Crystal	Space group	Case	Method	Remark	Result
CdZn4Te5	I-4m2, tetragonal	-	PET-OMAD-S (machine-learned potential)	-	volume 29 Å³ per atom
ZrNbIr2	Amm2, orthorhombic	-	PBEsol	-	formation energy -0.6 eV per atom
HfZrMo4N6	P312, trigonal	-	PET-OMAD-S (machine-learned potential)	without LO-TO splitting	highest zone-center phonon frequency 583 cm⁻¹
SnSiO4	C2, monoclinic	-	HSE06@PBE	-	calculated band gap 4.1 eV
ZrMn6Si6	P6/mmm, hexagonal	-	PBE	-	largest spin moment on one atom 1.830 μB
NbZrO4	P-4m2	-	MACE-MPA-0 (machine-learned potential)	-	elastic constant C11 314.8 GPa; elastic constant C12 225.0 GPa; elastic constant C13 83.54 GPa; elastic constant C33 280.6 GPa; elastic constant C44 -35.89 GPa
MnVO4	P2_1/c, monoclinic	+1.6% (010) biaxial strain	WC	-	net magnetic moment 0.7 μB per atom
Ga4P2AsSb	R3m, rhombohedral	-	PBEsol	-	formation energy -0.3 eV per atom
CrPtSe4	P2/m, monoclinic	-	LDA	-	net magnetic moment 0.4 μB per atom
AlTaW2Mo4	R-3m, rhombohedral	-	PBEsol	-	formation energy -0.1 eV per atom
Ge2SnN4	Pm, monoclinic	-	LDA	-	calculated smallest direct gap 1.130 eV
Fe2PtPd	P4/mmm, tetragonal	-3% (100) biaxial strain	PBEsol	-	density of states within about 0.2 eV of the Fermi level 0.635 states/eV per atom; mean Fermi velocity 4.159 10⁵ m/s; spin polarisation near the Fermi level -51.33 %; largest spin moment on one atom 2.899 μB; energy relative to the unstrained cell 25.64 meV/atom; mean in-plane stress, positive in tension -10.36 GPa
NaBiRu2O6	R3, rhombohedral	-	RPBE	-	net magnetic moment 0.4 μB per atom
Mg4CdSnO6	P-3m1	-	PBE	-	hole mass (harmonic mean over directions) 2.179 m_e
CaZnO2	P3m1, trigonal	-1% (0001) biaxial strain	PET-OMat-S (machine-learned potential)	-	energy relative to the unstrained cell 1.922 meV/atom; mean in-plane stress, positive in tension -2.633 GPa
CuVOTe	P4/nmm, tetragonal	-	PBEsol	-	net magnetic moment 0.5 μB per atom